ScTiAg4 (P4/mmm) was studied in r2SCAN, where its free-carrier plasma frequency equals 3.15 eV, its square root of the mean-square Fermi velocity equals 4.39 ×10⁵ m/s, its product of resistivity and mean free path equals 23.1 ×10⁻¹⁶ Ω m², its smallest principal plasma frequency equals 2.05 eV, its Drude plasma energy (maximum over directions) equals 3.57 eV and its resistivity × MFP along the best axis equals 17.8 ×10⁻¹⁶ Ω m².
Sc7Pt2Te2 (Imm2) was studied in r2SCAN, where its free-carrier plasma frequency equals 2.07 eV, its square root of the mean-square Fermi velocity equals 2.20 ×10⁵ m/s, its product of resistivity and mean free path equals 27.9 ×10⁻¹⁶ Ω m², its smallest principal plasma frequency equals 0.72 eV, its Drude plasma energy (maximum over directions) equals 3.34 eV and its resistivity × MFP along the best axis equals 11.2 ×10⁻¹⁶ Ω m².
Within r2SCAN, tetragonal LaMg2PtSi (lanthanum magnesium platinum silicide) (#107) is found to have a free-carrier plasma frequency of 4.44 eV, a square root of the mean-square Fermi velocity of 6.74 ×10⁵ m/s, a product of resistivity and mean free path of 17.1 ×10⁻¹⁶ Ω m², a smallest principal plasma frequency of 4.15 eV, a Drude plasma energy (maximum over directions) of 4.97 eV and a resistivity × MFP along the best axis of 15.9 ×10⁻¹⁶ Ω m².
Within r²SCAN+rVV10, CsCe2Se6 (Immm) is found to have a free-carrier plasma frequency of 0.58 eV, a square root of the mean-square Fermi velocity of 0.83 ×10⁵ m/s, a product of resistivity and mean free path of 129 ×10⁻¹⁶ Ω m², a smallest principal plasma frequency of 0.00 eV, a Drude plasma energy (maximum over directions) of 1.00 eV and a resistivity × MFP along the best axis of 43.1 ×10⁻¹⁶ Ω m².
Within r2SCAN, tetragonal NiPd4Zn3 intermetallic (#123) is found to have a free-carrier plasma frequency of 4.66 eV, a square root of the mean-square Fermi velocity of 4.75 ×10⁵ m/s, a product of resistivity and mean free path of 13.5 ×10⁻¹⁶ Ω m², a smallest principal plasma frequency of 4.46 eV, a Drude plasma energy (maximum over directions) of 4.75 eV and a resistivity × MFP along the best axis of 12.9 ×10⁻¹⁶ Ω m².
orthorhombic Y3ScIn2 intermetallic (#65) was studied in r2SCAN, where its free-carrier plasma frequency equals 2.37 eV, its square root of the mean-square Fermi velocity equals 2.86 ×10⁵ m/s, its product of resistivity and mean free path equals 26.0 ×10⁻¹⁶ Ω m², its smallest principal plasma frequency equals 2.05 eV, its Drude plasma energy (maximum over directions) equals 2.58 eV and its resistivity × MFP along the best axis equals 22.7 ×10⁻¹⁶ Ω m².
Within r2SCAN, orthorhombic CoNiGa3 intermetallic (#74) is found to have a free-carrier plasma frequency of 3.27 eV, a square root of the mean-square Fermi velocity of 4.15 ×10⁵ m/s, a product of resistivity and mean free path of 20.8 ×10⁻¹⁶ Ω m², a smallest principal plasma frequency of 2.48 eV, a Drude plasma energy (maximum over directions) of 4.44 eV and a resistivity × MFP along the best axis of 11.1 ×10⁻¹⁶ Ω m².
Within r2SCAN, BaCu6As4 (I4/mmm) is found to have a free-carrier plasma frequency of 4.32 eV, a square root of the mean-square Fermi velocity of 5.47 ×10⁵ m/s, a product of resistivity and mean free path of 14.9 ×10⁻¹⁶ Ω m², a smallest principal plasma frequency of 2.58 eV, a Drude plasma energy (maximum over directions) of 4.97 eV and a resistivity × MFP along the best axis of 11.4 ×10⁻¹⁶ Ω m².
Y3Ga5 (Pnma) was studied in r2SCAN, where its free-carrier plasma frequency equals 2.29 eV, its square root of the mean-square Fermi velocity equals 3.04 ×10⁵ m/s, its product of resistivity and mean free path equals 31.4 ×10⁻¹⁶ Ω m², its smallest principal plasma frequency equals 2.07 eV, its Drude plasma energy (maximum over directions) equals 2.49 eV and its resistivity × MFP along the best axis equals 26.6 ×10⁻¹⁶ Ω m².
Within r2SCAN, Mg3Pt4In4 (Immm) is found to have a free-carrier plasma frequency of 4.97 eV, a square root of the mean-square Fermi velocity of 6.87 ×10⁵ m/s, a product of resistivity and mean free path of 15.5 ×10⁻¹⁶ Ω m², a smallest principal plasma frequency of 4.33 eV, a Drude plasma energy (maximum over directions) of 5.52 eV and a resistivity × MFP along the best axis of 13.1 ×10⁻¹⁶ Ω m².
tetragonal Fe2RhSi (iron rhodium silicide) (#99) was studied in r2SCAN, where its free-carrier plasma frequency equals 4.25 eV, its square root of the mean-square Fermi velocity equals 5.20 ×10⁵ m/s, its product of resistivity and mean free path equals 16.3 ×10⁻¹⁶ Ω m², its smallest principal plasma frequency equals 3.71 eV, its Drude plasma energy (maximum over directions) equals 4.50 eV and its resistivity × MFP along the best axis equals 14.8 ×10⁻¹⁶ Ω m².
Within r2SCAN, hexagonal Y2Co12Si7 (yttrium cobalt silicide) (#174) is found to have a free-carrier plasma frequency of 1.55 eV, a square root of the mean-square Fermi velocity of 1.39 ×10⁵ m/s, a product of resistivity and mean free path of 32.1 ×10⁻¹⁶ Ω m², a smallest principal plasma frequency of 1.23 eV, a Drude plasma energy (maximum over directions) of 2.05 eV and a resistivity × MFP along the best axis of 18.8 ×10⁻¹⁶ Ω m².
monoclinic NiCu3 intermetallic (#12) was studied in r2SCAN, where its free-carrier plasma frequency equals 6.21 eV, its square root of the mean-square Fermi velocity equals 5.83 ×10⁵ m/s, its product of resistivity and mean free path equals 7.71 ×10⁻¹⁶ Ω m², its smallest principal plasma frequency equals 5.97 eV, its Drude plasma energy (maximum over directions) equals 6.40 eV and its resistivity × MFP along the best axis equals 6.86 ×10⁻¹⁶ Ω m².
Within r2SCAN, MnCoAlSi (Pmmm) is found to have a free-carrier plasma frequency of 4.74 eV, a square root of the mean-square Fermi velocity of 5.31 ×10⁵ m/s, a product of resistivity and mean free path of 12.0 ×10⁻¹⁶ Ω m², a smallest principal plasma frequency of 4.43 eV, a Drude plasma energy (maximum over directions) of 5.09 eV and a resistivity × MFP along the best axis of 9.95 ×10⁻¹⁶ Ω m².
Within r2SCAN, trigonal Ca2Rh12Si7 (calcium rhodium silicide) (#147) is found to have a free-carrier plasma frequency of 2.82 eV, a square root of the mean-square Fermi velocity of 3.28 ×10⁵ m/s, a product of resistivity and mean free path of 21.3 ×10⁻¹⁶ Ω m², a smallest principal plasma frequency of 2.58 eV, a Drude plasma energy (maximum over directions) of 3.25 eV and a resistivity × MFP along the best axis of 15.6 ×10⁻¹⁶ Ω m².
Within r2SCAN, ReB2-type ruthenium diboride (#194) is found to have a free-carrier plasma frequency of 3.70 eV, a square root of the mean-square Fermi velocity of 3.45 ×10⁵ m/s, a product of resistivity and mean free path of 15.8 ×10⁻¹⁶ Ω m², a smallest principal plasma frequency of 2.17 eV, a Drude plasma energy (maximum over directions) of 5.62 eV and a resistivity × MFP along the best axis of 7.64 ×10⁻¹⁶ Ω m².
orthorhombic CaCuGe (calcium copper germanide) (#62) was studied in r2SCAN, where its free-carrier plasma frequency equals 2.64 eV, its square root of the mean-square Fermi velocity equals 4.26 ×10⁵ m/s, its product of resistivity and mean free path equals 34.1 ×10⁻¹⁶ Ω m², its smallest principal plasma frequency equals 1.54 eV, its Drude plasma energy (maximum over directions) equals 3.55 eV and its resistivity × MFP along the best axis equals 19.9 ×10⁻¹⁶ Ω m².
hexagonal Ba3HfIr2O9 (barium hafnium iridium oxide) (#194) was studied in r2SCAN, where its free-carrier plasma frequency equals 0.26 eV, its square root of the mean-square Fermi velocity equals 1.03 ×10⁵ m/s, its product of resistivity and mean free path equals 838 ×10⁻¹⁶ Ω m², its smallest principal plasma frequency equals 0.24 eV, its Drude plasma energy (maximum over directions) equals 0.28 eV and its resistivity × MFP along the best axis equals 791 ×10⁻¹⁶ Ω m².
Within r2SCAN, tetragonal Zr2MnPd9 intermetallic (#123) is found to have a free-carrier plasma frequency of 3.76 eV, a square root of the mean-square Fermi velocity of 5.80 ×10⁵ m/s, a product of resistivity and mean free path of 22.5 ×10⁻¹⁶ Ω m², a smallest principal plasma frequency of 2.70 eV, a Drude plasma energy (maximum over directions) of 4.19 eV and a resistivity × MFP along the best axis of 18.4 ×10⁻¹⁶ Ω m².
tetragonal ThPd2Si2 (thorium palladium silicide) (#139) was studied in r2SCAN, where its free-carrier plasma frequency equals 4.96 eV, its square root of the mean-square Fermi velocity equals 6.29 ×10⁵ m/s, its product of resistivity and mean free path equals 12.8 ×10⁻¹⁶ Ω m², its smallest principal plasma frequency equals 4.40 eV, its Drude plasma energy (maximum over directions) equals 5.93 eV and its resistivity × MFP along the best axis equals 9.29 ×10⁻¹⁶ Ω m².
Within r2SCAN, rhombohedral Sc2Zn15In2 intermetallic (#166) is found to have a free-carrier plasma frequency of 4.22 eV, a square root of the mean-square Fermi velocity of 6.91 ×10⁵ m/s, a product of resistivity and mean free path of 20.4 ×10⁻¹⁶ Ω m², a smallest principal plasma frequency of 3.87 eV, a Drude plasma energy (maximum over directions) of 4.84 eV and a resistivity × MFP along the best axis of 16.7 ×10⁻¹⁶ Ω m².
tetragonal Ba2AgAu4Ge3 (barium silver gold germanide) (#115) was studied in r2SCAN, where its free-carrier plasma frequency equals 4.05 eV, its square root of the mean-square Fermi velocity equals 5.88 ×10⁵ m/s, its product of resistivity and mean free path equals 18.7 ×10⁻¹⁶ Ω m², its smallest principal plasma frequency equals 3.04 eV, its Drude plasma energy (maximum over directions) equals 4.47 eV and its resistivity × MFP along the best axis equals 15.0 ×10⁻¹⁶ Ω m².
Within r2SCAN, cubic YPd12B4 (yttrium palladium boride) (#204) is found to have a free-carrier plasma frequency of 3.03 eV, a square root of the mean-square Fermi velocity of 5.31 ×10⁵ m/s and a product of resistivity and mean free path of 29.4 ×10⁻¹⁶ Ω m².
Within r2SCAN, monoclinic WNi intermetallic (#11) is found to have a free-carrier plasma frequency of 5.42 eV, a square root of the mean-square Fermi velocity of 4.13 ×10⁵ m/s, a product of resistivity and mean free path of 7.95 ×10⁻¹⁶ Ω m², a smallest principal plasma frequency of 3.68 eV, a Drude plasma energy (maximum over directions) of 6.97 eV and a resistivity × MFP along the best axis of 5.74 ×10⁻¹⁶ Ω m².